r²SCAN predicts that the (11-20) facet of Zn5S2Te3 (R3m) (8.2 Å film) has a CBM depth below vacuum of 3.39 eV.
LDA predicts that a two-dimensional crystal of Sb2Se2Te (R3m) (1 layer) (remark: doubtful) has a CBM depth below vacuum of 4.51 eV.
PET-OMAD-S (machine-learned potential) predicts that the (11-20) facet of ScGaO3 (R3c) (5.2 Å film) has a surface energy of 1.29 J/m2.
LDA gives PdBiSb (P-1) a mean atomic volume of 23.4 Å³/atom.